Computed values

formula	case	method	remark	energy of the parent bulk crystal relative to the bulk monoclinic (P21/c) phase [meV per cation]
polar o-phase (Pca21) HfO2 (011) film with 8 layers of metal ions and vacuum on both sides	polar axis [001], H2O-covered surfaces (1 H2O/37 Å² each)	one-shot HSE06 on r²SCAN+rVV10 orbitals and geometries	not checked against measurements	71.9